DFT results

1. La2Co5B4 (Fmmm), Rh substituting for Co (site 2 of 3), 1 in 15: PBEsol substitution energy -0.37 eV
2. La2Ir4GaAs3 (P-4m2): r2SCAN+SOC density of states within about 0.4 eV of the Fermi energy 0.527 states/eV per atom